Compound, Case, Method, Remark, Ir 4f7/2 core-electron binding energy (CEBE) from E_F on a scale anchored to one measured line [eV], E_B(Ir 4f7/2) − E_B(substrate Ir 4f7/2) [eV]
"Ir(111), with a quarter layer of O in fcc hollows (2×2)", "surface Ir atom (bonded to 9 Ir, and to C of the adsorbate; 1.1 Å below the adsorbate-free surface's top heavy atom) beside the adsorbed product of the step RuCp2 → C10H9Ru* + H* (RuCp2 dissociates at a C-H bond of a ring), coverage 0.98 per nm²", RPBE ΔSCF on r2SCAN+rVV10 geometries, "its lab check passed, but had no case like this; the product may have lower forms", 60.47, -0.33